Simulation summary

With r2SCAN meta-GGA, we obtain for Zr$_{\mathrm{Ti}}$ (site 7 of 7) in ordered Hf$_{0.125}$Ti$_{0.875}$Si in Pm (1 in 14) a mean density of states in a window of roughly ±0.4 eV centred on E$_F$ of 0.361 states/eV per atom. With r2SCAN meta-GGA, we obtain for O$_{\mathrm{C}}$ in Ti$_5$C$_2$N$_3$ in C2/m (1 in 6) a mean density of states in a window of roughly ±0.4 eV centred on E$_F$ of 0.338 states/eV per atom.